First-principles data

We ran r2SCAN meta-GGA on an AuCu/3C-SiC (110) stack and found that its areal energy density of the interface is 2.06 J/m^2.
When a La$_{2}$Ni$_{3}$/Ge (100) stack is calculated with r2SCAN meta-GGA, the areal energy density of the interface is -1.22 J/m^2.
When a ScRu/AlGaAs$_{2}$ (001) stack is calculated with r2SCAN meta-GGA, the areal energy density of the interface is -0.29 J/m^2.
When Pt3Ga on GaN(10-10) is calculated with r2SCAN meta-GGA, the areal energy density of the interface is 1.19 J/m^2.
When a TaPt$_{3}$/6H-SiC (000$\bar{1}$) stack is calculated with r2SCAN meta-GGA, the areal energy density of the interface is 1.25 J/m^2.
We ran r2SCAN meta-GGA on YS on β-Ga2O3(001) and found that its areal energy density of the interface is -2.72 J/m^2.
We ran r2SCAN meta-GGA on Zr on CdS(0001) and found that its areal energy density of the interface is -1.98 J/m^2.
We ran r2SCAN meta-GGA on a Ta$_{3}$Sb/SiGe (100) stack and found that its areal energy density of the interface is 0.70 J/m^2.
We ran r2SCAN meta-GGA on a RuZn$_{3}$/ZnO (000$\bar{1}$) stack and found that its areal energy density of the interface is 1.40 J/m^2.
We ran r2SCAN meta-GGA on a Gd$_{3}$Si$_{5}$/Si (100) stack, with interfacial Ge and found that its areal energy density of the interface is 1.11 J/m^2.
We ran r2SCAN meta-GGA on a Ga/c-BN (110) stack and found that its areal energy density of the interface is 3.41 J/m^2.
When a TiAl/In$_{2}$AsP (110) stack is calculated with r2SCAN meta-GGA, the areal energy density of the interface is 0.20 J/m^2.
When a PdBi$_{2}$/InGaAs$_{2}$ (001) stack is calculated with r2SCAN meta-GGA, the areal energy density of the interface is 0.65 J/m^2.
When a Hf$_{2}$Ni/Si (110) stack is calculated with r2SCAN meta-GGA, the areal energy density of the interface is -0.47 J/m^2.
We ran r2SCAN meta-GGA on a MoAl$_{5}$/InP (100) stack and found that its areal energy density of the interface is 0.93 J/m^2.
When an Y$_{5}$Si$_{3}$/α-Ga$_{2}$O$_{3}$ (0001) stack is calculated with r2SCAN meta-GGA, the areal energy density of the interface is -4.58 J/m^2.
When LaPt5 on AlP(110) is calculated with r2SCAN meta-GGA, the areal energy density of the interface is 0.48 J/m^2.
We ran r2SCAN meta-GGA on an OsO$_{2}$/GaN (10$\bar{1}$0) stack and found that its areal energy density of the interface is 0.33 J/m^2.
When a Mg$_{2}$Au/Ge (111) stack is calculated with r2SCAN meta-GGA, the areal energy density of the interface is 0.67 J/m^2.
When YIr2 on c-BN(001) is calculated with r2SCAN meta-GGA, the areal energy density of the interface is 3.43 J/m^2.
We ran r2SCAN meta-GGA on a RhSn$_{2}$/GaSb (100) stack and found that its areal energy density of the interface is 0.55 J/m^2.
When RuGa on Si(001) is calculated with r2SCAN meta-GGA, the areal energy density of the interface is -0.13 J/m^2.
When a La$_{2}$Ni$_{3}$/6H-SiC (000$\bar{1}$) stack is calculated with r2SCAN meta-GGA, the areal energy density of the interface is 0.86 J/m^2.
We ran r2SCAN meta-GGA on Pt3Pb on β-Ga2O3(-201) and found that its areal energy density of the interface is 0.93 J/m^2.